DFT results

Calculations on an oxygen atom occupying a nitrogen lattice site (site 2 of 4) in trigonal zirconium titanium nitride ZrTi2N3 in P-3m1 (1-in-24 replacement) with MACE-MPA-0 (machine-learned potential) yield a substitution energy of -1.69 eV.

Calculations on N substituting for O (next to 2 Ta) in Ba2TaRuO6 in P4/mmm (1 in 24) with HSE06 yield a substitution energy of 3.80 eV.